Computed values

Q: What does HSE06 give for Se substituting for O in a sheet of LaOAt (1 in 8)?
A: The computed widest gap near the Fermi level is 3.992 eV and the computed gap between filled and empty levels is 3.992 eV.

Q: What does r2SCAN give for an Al_{Ge} center in TiGeN₂O (Cc) (substituted fraction x = 1/6)?
A: The net spin moment of the cell is 1 μB and the largest spin moment on one atom is 0.203 μB.